[r2SCAN] CaBi₂O(PO₄)₂ [Pnma]: mean Bader basin volume (Ca) = 12.9 Å³, mean Bader basin volume (Bi) = 18.8 Å³, mean Bader basin volume (P) = 2.8 Å³, mean Bader basin volume (O) = 15.7 Å³